[GGA-PBEsol] tetragonal (P42/nmc) ZrO2 with Ti on 12.5% of the cation sites, stress-free, one quasi-random Zr28Ti4O64 cell (remark: not checked against measurements; the tetragonal cell is distorted, and is tetragonal only on average): average high-frequency dielectric constant ε∞ = 5.71
[LDA] ZrO₂ (Pca2₁) doped with Ge at 3.12% of the cation sublattice, fully relaxed, single Zr₃₁GeO₆₄ SQS (remark: not checked against measurements): average high-frequency dielectric constant ε∞ = 5.48
[r²SCAN] polar orthorhombic (Pca21) HfO2 with Ba on 9.38% of the cation sites and compensating vacancies on 4.69% of the O sites, stress-free, one quasi-random Hf29Ba3O61 cell (remark: not checked against measurements; a more distorted form of the stress-free polar phase is lower): average high-frequency dielectric constant ε∞ = 4.63
[r2SCAN+rVV10] Sb-substituted m-phase Hf₀.₅Zr₀.₅O₂ (P21/c) with a Sb cation fraction of 18.8% and a compensating O-vacancy fraction of 4.69%, fully relaxed, single Hf₁₃Zr₁₃Sb₆O₆₁ SQS (remark: not checked against measurements): average high-frequency dielectric constant ε∞ = 5.01
[GGA-PBEsol] barium-doped tetragonal ZrO₂ (space group P42/nmc) with Ba on 3.12% of its cation sites and compensating vacancies on 1.56% of its O sites, εxx = εyy = +1% referred to the polar phase's (111) plane, this phase's own lowest-energy orientation, one SQS realization, Zr₃₁BaO₆₃ (remark: not checked against measurements; the tetragonal cell is distorted, and is tetragonal only on average): average high-frequency dielectric constant ε∞ = 5.50
[r2SCAN+rVV10] iron-doped tetragonal HfO₂ (space group P42/nmc) with Fe on 18.8% of its cation sites and compensating vacancies on 4.69% of its O sites, fully relaxed, single Hf₂₆Fe₆O₆₁ SQS (remark: not checked against measurements; the tetragonal cell is distorted, and is tetragonal only on average): average high-frequency dielectric constant ε∞ = 5.00
[LDA] monoclinic (P21/c) ZrO2 with Y on 3.12% of the cation sites and V on 3.12% of the cation sites, stress-free, one quasi-random Zr30YVO64 cell (remark: not checked against measurements): average high-frequency dielectric constant ε∞ = 5.44
[GGA-PBEsol] barium-doped tetragonal HfO₂ (space group P42/nmc) with Ba on 3.12% of its cation sites and compensating vacancies on 1.56% of its O sites, εxx = εyy = 0% referred to the polar phase's (111) plane, this phase's own lowest-energy orientation, one SQS realization, Hf₃₁BaO₆₃ (remark: not checked against measurements; the tetragonal cell is distorted, and is tetragonal only on average): average high-frequency dielectric constant ε∞ = 5.16
[r²SCAN] yttrium-doped tetragonal Hf₀.₅Zr₀.₅O₂ (space group P42/nmc) with Y on 6.25% of its cation sites and compensating vacancies on 1.56% of its O sites, εxx = εyy = +1% referred to the polar phase's (111) plane, this phase's own lowest-energy orientation, one SQS realization, Hf₁₅Zr₁₅Y₂O₆₃ (remark: not checked against measurements; the tetragonal cell is distorted, and is tetragonal only on average): average high-frequency dielectric constant ε∞ = 4.80
[HSE06] yttrium-doped tetragonal HfO₂ (space group P42/nmc) with Y on 6.25% of its cation sites and compensating vacancies on 1.56% of its O sites, fully relaxed, single Hf₃₀Y₂O₆₃ SQS (remark: not checked against measurements; the tetragonal cell is distorted, and is tetragonal only on average): average high-frequency dielectric constant ε∞ = 4.38
[LDA] tetragonal (P42/nmc) HfO2 with Al on 6.25% of the cation sites and Nb on 6.25% of the cation sites, stress-free, one quasi-random Hf28Al2Nb2O64 cell (remark: not checked against measurements; the tetragonal cell is distorted, and is tetragonal only on average; the cell is held, and may deform if free; the atoms moved further after the cell was relaxed, which leaves some stress): average high-frequency dielectric constant ε∞ = 5.18
[r2SCAN+rVV10] La-P co-doped m-HfO₂ (P21/c), 9.38 cat% La and 9.38 cat% P, fully relaxed, single Hf₂₆La₃P₃O₆₄ SQS (remark: not checked against measurements): average high-frequency dielectric constant ε∞ = 4.36